Relaxed structures from a DFT study of these cases:
- a large monolayer island on the (111) surface of Ni (Fm-3m); unreconstructed, the B step (close-packed, with a triangular microfacet) and the open step along [11-2]
- the A step (close-packed, with a square microfacet) on the (111) surface of Ni (Fm-3m); unreconstructed, one layer high
- the B step (close-packed, with a triangular microfacet) on the (111) surface of Ni (Fm-3m); unreconstructed, one layer high
- the open step along [11-2] on the (111) surface of Ni (Fm-3m); unreconstructed, one layer high

They can include metastable forms, forms that only their symmetry keeps from distorting, and reference structures, such as a clean host or a free molecule. Many lattices were held, and may come from another functional.

A slab (72 Ni atoms, net moment 45.9 μB), relaxed in PBEsol:
72
Lattice="4.2402 0 0 -1.4134 9.9942 0 0 0 29.4" pbc="T T F"
Ni 2.474 7.468 6.142
Ni 0.356 8.622 6.338
Ni 2.474 9.808 6.55
Ni 1.768 1.003 6.782
Ni 3.885 2.186 7.018
Ni 1.767 3.377 7.251
Ni -0.35 4.575 7.471
Ni 1.775 5.768 7.684
Ni -0.328 6.949 7.933
Ni 1.768 8.173 8.236
Ni -0.359 9.388 8.481
Ni 3.173 0.602 8.721
Ni 1.055 1.806 8.955
Ni 3.178 3.009 9.191
Ni 1.055 4.208 9.42
Ni 3.175 5.402 9.665
Ni 1.058 6.592 9.922
Ni -1.055 7.788 10.174
Ni 1.063 8.992 10.419
Ni 0.353 0.199 10.663
Ni 2.473 1.401 10.907
Ni 0.35 2.6 11.153
Ni 2.467 3.798 11.388
Ni 0.347 4.994 11.63
Ni 2.473 6.191 11.881
Ni 0.355 7.39 12.127
Ni 2.474 8.59 12.376
Ni 0.353 9.792 12.621
Ni 3.887 0.995 12.864
Ni 1.767 2.196 13.107
Ni -0.356 3.395 13.35
Ni 1.763 4.593 13.595
Ni -0.355 5.793 13.842
Ni 1.766 6.989 14.088
Ni -0.354 8.192 14.332
Ni 1.767 9.392 14.576
Ni 1.06 0.602 14.824
Ni 3.181 1.802 15.068
Ni 1.061 3.005 15.312
Ni 3.182 4.201 15.558
Ni 1.063 5.401 15.805
Ni 3.183 6.599 16.05
Ni 1.06 7.798 16.293
Ni -1.06 8.999 16.536
Ni 2.474 0.203 16.779
Ni 0.353 1.404 17.024
Ni 2.471 2.604 17.273
Ni 0.354 3.803 17.519
Ni 2.479 5 17.77
Ni 0.36 6.196 18.012
Ni 2.477 7.395 18.247
Ni 0.354 8.593 18.493
Ni 2.473 9.795 18.737
Ni 1.764 1.002 18.981
Ni 3.882 2.206 19.226
Ni 1.769 3.402 19.478
Ni -0.348 4.592 19.735
Ni 1.772 5.787 19.98
Ni -0.351 6.985 20.209
Ni 1.772 8.188 20.445
Ni -0.347 9.392 20.679
Ni 3.186 0.606 20.919
Ni 1.059 1.821 21.164
Ni 3.155 3.045 21.467
Ni 1.052 4.226 21.716
Ni 3.177 5.419 21.929
Ni 1.06 6.617 22.149
Ni -1.059 7.809 22.382
Ni 1.059 8.991 22.618
Ni 0.353 0.186 22.85
Ni 2.471 1.372 23.062
Ni 0.353 2.527 23.258

A slab (52 Ni atoms, net moment 33.5 μB), relaxed in PBEsol:
52
Lattice="4.2402 0 0 -1.4134 9.9942 0 0 0 24.5" pbc="T T F"
Ni -0.366 9.48 6.137
Ni 3.173 0.636 6.331
Ni 1.054 1.828 6.546
Ni 3.177 3.011 6.782
Ni 1.054 4.197 7.019
Ni 3.176 5.388 7.253
Ni 1.056 6.583 7.475
Ni -1.061 7.777 7.684
Ni 1.078 8.956 7.926
Ni 0.347 0.185 8.231
Ni 2.462 1.394 8.478
Ni 0.342 2.602 8.719
Ni 2.465 3.802 8.953
Ni 0.345 5.004 9.191
Ni 2.463 6.202 9.421
Ni 0.342 7.399 9.659
Ni 2.465 8.59 9.919
Ni 0.354 9.787 10.17
Ni 3.888 0.993 10.418
Ni 1.769 2.195 10.662
Ni -0.353 3.396 10.909
Ni 1.763 4.593 11.151
Ni -0.363 5.795 11.387
Ni 1.759 6.992 11.626
Ni -0.357 8.191 11.875
Ni 1.766 9.393 12.127
Ni 1.061 0.601 12.373
Ni 3.183 1.804 12.625
Ni 1.068 3.003 12.874
Ni 3.189 4.199 13.113
Ni 1.063 5.401 13.349
Ni 3.18 6.598 13.591
Ni 1.058 7.799 13.838
Ni -1.061 9.002 14.082
Ni 2.473 0.208 14.33
Ni 0.362 1.405 14.581
Ni 2.485 2.595 14.841
Ni 0.364 3.792 15.079
Ni 2.481 4.991 15.309
Ni 0.362 6.192 15.547
Ni 2.485 7.392 15.781
Ni 0.365 8.6 16.022
Ni 2.479 9.809 16.269
Ni 1.749 1.038 16.574
Ni 3.887 2.217 16.816
Ni 1.771 3.411 17.025
Ni -0.349 4.607 17.247
Ni 1.772 5.797 17.481
Ni -0.35 6.983 17.718
Ni 1.773 8.166 17.954
Ni -0.346 9.358 18.169
Ni 3.192 0.514 18.363

A slab (90 Ni atoms, net moment 57.7 μB), relaxed in PBEsol:
90
Lattice="4.2402 0 0 -1.4134 12.4025 0 0 0 29.6" pbc="T T F"
Ni 0.351 8.343 6.146
Ni 2.472 9.503 6.296
Ni 0.349 10.701 6.459
Ni 2.467 11.895 6.651
Ni 1.761 0.687 6.841
Ni 3.882 1.888 7.032
Ni 1.763 3.091 7.224
Ni -0.357 4.293 7.412
Ni 1.763 5.494 7.589
Ni -0.349 6.699 7.755
Ni 1.788 7.885 7.955
Ni -0.358 9.123 8.209
Ni 1.753 10.341 8.406
Ni -0.362 11.558 8.599
Ni 3.171 0.362 8.791
Ni 1.05 1.572 8.983
Ni 3.173 2.778 9.174
Ni 1.054 3.988 9.365
Ni 3.172 5.196 9.552
Ni 1.052 6.399 9.75
Ni 3.174 7.6 9.956
Ni 1.062 8.806 10.162
Ni -1.058 10.016 10.362
Ni 1.058 11.224 10.561
Ni 0.348 0.034 10.758
Ni 2.466 1.244 10.952
Ni 0.346 2.455 11.147
Ni 2.463 3.66 11.343
Ni 0.341 4.869 11.535
Ni 2.465 6.073 11.73
Ni 0.35 7.281 11.934
Ni 2.475 8.487 12.134
Ni 0.355 9.696 12.334
Ni 2.472 10.906 12.535
Ni 0.352 12.116 12.728
Ni 3.884 0.921 12.925
Ni 1.763 2.13 13.122
Ni -0.359 3.34 13.317
Ni 1.76 4.548 13.513
Ni -0.362 5.756 13.711
Ni 1.765 6.962 13.911
Ni -0.35 8.173 14.11
Ni 1.769 9.377 14.307
Ni -0.352 10.59 14.504
Ni 1.766 11.796 14.702
Ni 1.06 0.606 14.898
Ni 3.179 1.813 15.096
Ni 1.058 3.026 15.293
Ni 3.177 4.229 15.49
Ni 1.062 5.44 15.689
Ni 3.189 6.647 15.889
Ni 1.067 7.854 16.087
Ni 3.186 9.062 16.283
Ni 1.064 10.272 16.478
Ni -1.058 11.481 16.675
Ni 2.475 0.287 16.872
Ni 0.354 1.496 17.065
Ni 2.472 2.706 17.266
Ni 0.352 3.915 17.466
Ni 2.477 5.122 17.666
Ni 0.361 6.329 17.87
Ni 2.486 7.534 18.065
Ni 0.364 8.743 18.257
Ni 2.48 9.948 18.453
Ni 0.361 11.158 18.648
Ni 2.478 12.368 18.842
Ni 1.768 1.178 19.039
Ni 3.885 2.387 19.238
Ni 1.765 3.597 19.438
Ni -0.347 4.803 19.644
Ni 1.775 6.003 19.85
Ni -0.345 7.206 20.048
Ni 1.773 8.415 20.235
Ni -0.346 9.625 20.426
Ni 1.776 10.83 20.617
Ni -0.344 12.04 20.809
Ni 3.189 0.844 21.001
Ni 1.073 2.062 21.194
Ni 3.185 3.28 21.391
Ni 1.039 4.518 21.645
Ni 3.176 5.704 21.845
Ni 1.064 6.908 22.011
Ni 3.184 8.11 22.188
Ni 1.064 9.312 22.376
Ni -1.055 10.515 22.568
Ni 1.066 11.715 22.759
Ni 0.36 0.507 22.949
Ni 2.478 1.702 23.141
Ni 0.354 2.899 23.304
Ni 2.476 4.06 23.454

A slab (65 Ni atoms, net moment 41.9 μB), relaxed in PBEsol:
65
Lattice="4.2402 0 0 -1.4134 12.4025 0 0 0 24.6" pbc="T T F"
Ni 2.815 11.037 6.109
Ni 0.701 12.195 6.265
Ni -0.006 0.991 6.431
Ni 2.113 2.184 6.626
Ni -0.006 3.38 6.817
Ni 2.119 4.576 7.01
Ni 0 5.78 7.198
Ni 2.121 6.981 7.382
Ni 0.003 8.185 7.558
Ni 2.125 9.39 7.714
Ni 0.021 10.579 7.916
Ni 2.116 11.818 8.179
Ni 1.402 0.634 8.38
Ni 3.522 1.85 8.571
Ni 1.407 3.057 8.768
Ni 3.529 4.265 8.96
Ni 1.41 5.474 9.151
Ni -0.708 6.68 9.335
Ni 1.408 7.89 9.517
Ni -0.714 9.096 9.709
Ni 1.41 10.298 9.916
Ni -0.703 11.504 10.128
Ni 2.827 0.316 10.331
Ni 0.705 1.522 10.533
Ni 2.824 2.738 10.735
Ni 0.706 3.944 10.932
Ni 2.826 5.151 11.123
Ni 0.705 6.359 11.315
Ni 2.823 7.567 11.499
Ni 0.703 8.774 11.689
Ni 2.827 9.983 11.893
Ni 0.709 11.19 12.094
Ni 0 0 12.3
Ni 2.118 1.212 12.506
Ni 0 2.42 12.707
Ni 2.124 3.628 12.911
Ni 0.004 4.835 13.101
Ni 2.122 6.044 13.285
Ni 0 7.251 13.477
Ni 2.121 8.459 13.668
Ni 0.003 9.665 13.865
Ni 2.122 10.88 14.067
Ni -0.001 12.087 14.269
Ni 3.53 0.899 14.472
Ni 1.417 2.104 14.684
Ni 3.541 3.306 14.891
Ni 1.418 4.512 15.083
Ni 3.535 5.723 15.265
Ni 1.416 6.929 15.449
Ni -0.702 8.138 15.64
Ni 1.42 9.346 15.832
Ni -0.695 10.552 16.029
Ni 1.425 11.768 16.22
Ni 0.711 0.585 16.421
Ni 2.806 1.823 16.684
Ni 0.701 3.012 16.886
Ni 2.824 4.217 17.042
Ni 0.706 5.422 17.218
Ni 2.827 6.623 17.402
Ni 0.708 7.827 17.59
Ni 2.832 9.023 17.783
Ni 0.713 10.219 17.974
Ni 2.833 11.412 18.169
Ni 2.125 0.208 18.335
Ni 0.011 1.365 18.491
